First-principles data

According to r2SCAN+rVV10//rev-vdW-DF2, the reaction Mo((CH3)3CN)2Cl2* + Zn* → Mo((CH3)3CN)2Cl* + ZnCl* on Mo(110) (remark: this method puts whole depositions too far uphill) has a reaction energy (each species adsorbed separately) of 0.46 eV.